Simulation summary

rev-vdW-DF2 run on reaction Mo(N(CH3)2)2N* → Mo(N(CH3)2)N* + N(CH3)2* on Mo/N-terminated β-Mo2N(001) finished: breaking Mo-N bond distance at the TS = 2.69 angstrom, magnitude of the imaginary frequency at the transition state in the rigid-slab approximation = 171 cm-1, transition-state net Bader charge of the adsorbate = -1.09 e, zero-point energy correction to the forward activation energy = -0.09 eV